{"compound": "amorphous In-Ga-Zn oxide (In:Ga:Zn = 1:2:1)", "system": "Zn atom (neighbours O at 1.92, 1.96, 1.97 and 2.10 Å; nearest metal Ga at 2.89 Å; 4.57 Å from the defect) at an O vacancy (charge +1; the missing O was bonded to 1 In and 2 Ga; nearest metals Ga at 1.7 Å, In at 2.7 Å, Ga at 2.9 Å, Ga at 3.0 Å and Zn at 3.1 Å)", "method": "HSE06 on r2SCAN geometries", "remark": "not checked against measurements; a learned potential made the glass; the isotropic part lacks core polarization; this form is never the stable one in HSE06", "isotropic value of the ⁶⁷Zn hyperfine A tensor [MHz]": 9.6, "smallest-magnitude principal value of the ⁶⁷Zn hyperfine tensor [MHz]": 8.9, "intermediate-magnitude principal value of the ⁶⁷Zn hyperfine tensor [MHz]": 9.1, "largest-magnitude principal component of the zinc-67 hyperfine interaction [MHz]": 10.8}
{"compound": "gaseous TiF", "system": "name: titanium monofluoride", "method": "PBE0-D3(BJ)//ωB97X-D3(BJ)", "remark": "not checked against measurements", "AIE [eV]": 7.00, "EA (vertical) [eV]": 0.79, "EA_ad [eV]": 0.80, "anion VDE [eV]": 0.84}
{"compound": "ligand-exchange reaction Cu(acac)2(g) + Zn(C2H5)2(g) → Cu(C2H5)(acac)(g) + Zn(C2H5)(acac)(g)", "system": "acac: acetylacetonate", "method": "transition-state theory with Eckart tunneling on ωB97M-V//ωB97X-D3(BJ)", "remark": "not checked against measurements; overstated, as the saddle lies below the reactants", "log10 per-collision reaction probability (HPL, 100 °C)": -3.6, "log10 per-collision reaction probability (HPL, 200 °C)": -4.3, "log10 per-collision reaction probability (HPL, 300 °C)": -4.7, "log10 per-collision reaction probability (HPL, 400 °C)": -5.0}
{"compound": "single Hf atom on free-standing monolayer 1H-MoS2 with a V_MoS6 vacancy complex (one Mo and its six S neighbours missing)", "method": "HSE06+rVV10 on r2SCAN+rVV10 geometries", "remark": "not checked against measurements; may not be converged; the empty opening is metastable; leaving the opening costs more; this method shows no barrier at that structure", "Eb for penetration through the sheet, from the landing site [eV]": -0.17}
{"compound": "ordered Hf0.5Zr0.5O2", "space_group": "Pc", "system": "Ti_Hf, polar orthorhombic phase, Hf and Zr in alternate (001) planes, charge +2, spin 1, about C1 symmetry, nucleus: Zr with 7 O at 2.10 to 2.23 Å, 2.19 Å from the atom with the most spin", "method": "DD-PBE0 on HSE06 geometries", "remark": "hardly checked against measurements for such a metal; a lower, rearranged state exists; the isotropic part lacks core polarization", "b(⁹¹Zr) (axial hf coupling, A∥ = a + 2b) [MHz]": 0.25}
{"compound": "monolayer of MoS2", "system": "recoil ejection of S from the surface, kick along the outward normal to the S atom, which has 3 S-Mo bonds to the surface and is outermost, 1.40 nm² cell at 0 K, one trajectory after a recoil of 6.535 eV", "method": "r2SCAN molecular dynamics", "restoring force on the sulfur atom at t = 8.77 fs [eV/Å]": 4.18, "restoring force on the sulfur atom at t = 19.62 fs [eV/Å]": 3.99, "restoring force on the sulfur atom at t = 35.22 fs [eV/Å]": 3.00, "restoring force on the sulfur atom at t = 55.25 fs [eV/Å]": 0.55, "restoring force on the sulfur atom at t = 84.97 fs [eV/Å]": 0.27}
{"compound": "a-InGaZnO (In:Ga:Zn = 2:1:1)", "system": "Zn atom (bonded to 5 O at 1.98 to 2.20 Å), defect-free, quenched sample 4", "method": "LAK on r2SCAN geometries", "remark": "such values missed their lab check; a learned potential made the glass", "C_Q(⁶⁷Zn) [MHz]": -19.8}
{"compound": "amorphous indium zinc oxide (In:Zn = 1:2 in atomic ratio) with interstitial hydrogen", "system": "156-atom sample no. 6", "method": "HISS + transition-state theory with r2SCAN prefactors", "remark": "a learned potential made the glass; the activation energy is too high, to judge by measurements; the highest saddle's energy is only estimated", "Arrhenius Ea of defect diffusivity D, charge +1, 100–400 °C [eV]": 1.31, "log₁₀(D₀ / cm² s⁻¹) for charge state +1, 100–400 °C": -0.5}
{"compound": "GeH4 adsorbed on fluorinated wurtzite ZnO(10-10), with 11.9 F per nm²", "system": "coverage 0.75 per nm², intact", "method": "r2SCAN+rVV10", "remark": "the surface is metastable, as it has a lower form", "Bader charge on the adsorbate (net, positive for electron loss) [e]": 0.09, "E_vac(after adsorption) − E_vac(before adsorption) [eV]": -0.35}
{"compound": "a-SiCN:H (21 at.% H, Si46N32C26H28)", "system": "one H2O molecule, at one cell's bottleneck, in a ring of 9 Si, 4 C and 5 N atoms, centred 1.42 Å from the nearest atom of the undisturbed glass, closest contact H to H 1.71 Å", "method": "rev-vdW-DF2 on r2SCAN+rVV10 geometries", "remark": "not checked against measurements; the glass is a bond-switching model; for the intact gas, which may also react with the glass", "Ea for permeation (highest transition state on the easiest route through the glass vs. the free gas) [eV]": 1.50, "ETS − E_min for diffusion (TS: highest point of the easiest path through the glass, min: lowest-energy site) [eV]": 2.11}
{"compound": "one hafnium atom on free-standing monolayer 1H-WS2 with a vacancy of one tungsten and three of its sulfur neighbours (cut from the upper face)", "method": "HSE06+rVV10 on r2SCAN+rVV10 geometries", "remark": "the same calculation in r2SCAN+rVV10 missed its lab check", "E_sheet + E_free atom − E_sheet+atom at the most stable site [eV]": 9.06, "energy relative to an adatom on the pristine sheet at its deepest site [eV]": -7.07}
{"compound": "neutral hydrolysis of the Ge–H bond of SiGe in aqueous media (cluster model: Ge(GeH3)2(SiH3)–H)", "system": "3 further explicit waters, in pure water, direct path with no adduct", "method": "ωB97M-V/C-PCM//B3LYP-D4", "remark": "this method missed its lab check", "reactant-complex free energy at 25 °C, referenced to the free reactants [kJ mol⁻¹]": 34.9, "ΔG(separated reactants → TS) at 25 °C for Ge–H rupture accompanied by Ge–O formation and 4 H transfers [kJ mol⁻¹]": 212.4, "Gibbs energy ΔG of the post-reactive complex relative to the reactants at infinite separation (25 °C) [kJ mol⁻¹]": 35.9}
{"compound": "polar orthorhombic Hf0.5Zr0.5O2 (space group 29) with a cation-site Si fraction of 9.38%", "system": "stress-free, one quasi-random Zr15Hf14Si3O64 cell", "method": "r2SCAN+rVV10", "average clamped static dielectric constant": 30.9, "static dielectric constant along the long a axis at fixed strain": 20.2, "low-frequency dielectric constant along [010], clamped cell": 29.0, "static dielectric constant along the polar c axis at fixed strain": 43.4}
{"compound": "bare Mo(110)", "system": "reaction [C5H4N]* + Mo(NtBu)2(NMe2)2 → NMe2* + [C5H4N]Mo(NtBu)2(NMe2)* (Mo(NtBu)2(NMe2)2 = bis(tert-butylimido)bis(dimethylamido)molybdenum) at a full inhibitor layer of pyridine (bound by pyridine → C5H4N* + ½ H2; 4.6 per nm²), less one molecule per cell,, 1.54 nm² cell", "method": "r2SCAN+rVV10", "remark": "not checked against measurements; from a constrained structure, not a true saddle; its electronic state is in doubt", "activation barrier from the adsorbed state [eV]": 1.79}
{"compound": "silanol-terminated alpha-quartz SiO2(0001) (9.7 OH nm⁻², all geminal)", "system": "ordered monolayer of the aminosilane C12H29NSi (O-H* + R-SiMe2(NMe2) → O-SiMe2R* + HNMe2, R = octyl), 1.95 molecules per nm², 2 per cell", "method": "r2SCAN+rVV10 on rev-vdW-DF2 geometries", "remark": "not checked against measurements", "reaction energy per molecule relative to the uncoated surface and gas-phase molecules (negative = favorable) [eV]": -1.07}
{"compound": "reaction [Fe(CN)(H2O)5]⁺ + CN⁻ ⇌ [Fe(CN)2(H2O)4] + H2O in water", "system": "ligand, in any protonation state: cyanide", "method": "ωB97M-V/C-PCM//B3LYP-D4 with no outer waters", "remark": "the same calculation in ωB97M-V/SMD missed its lab check", "binding constant expressed as log10 K at 25 °C": 6.8}